Simulation summary

1. SnPbHf$_{2}$O$_{6}$ in No. 38, +1% isotropic strain within the (010) plane: HSE06@PBE calculated band-gap energy 3.31 eV
2. Cs$_{2}$AgGaCl$_{6}$ in No. 164, +1.6% strain applied along the [0001] axis: HSE06@PBE calculated band-gap energy 3.91 eV
3. ScInN2 in P4/mmm: GW (G0W0 from PBE) calculated band-gap energy 1.10 eV
4. Ni$_{2}$AgSn in No. 225, +3.6% biaxial (110) strain at constant perpendicular cell length: DFT (LDA) calculated band-gap energy 0.00 eV